DFT results

PBEsol on HSE06 geometries run on monoclinic HfO2 (space group P21/c), In on Hf's site next to interstitial H, charge -1, spin 1/2, about C1 symmetry, nucleus: Hf with 7 O at 2.04 to 2.26 Å, 5.65 Å from the atom with the most spin (remark: hardly checked against measurements for such a metal; this charge is never the stable one; the orbital term is left out, and may be large; the isotropic part lacks core polarization) finished: isotropic ¹⁷⁷Hf hyperfine coupling a = 17.3 MHz, axial ¹⁷⁷Hf hyperfine coupling b (A∥ = a + 2b) = -0.50 MHz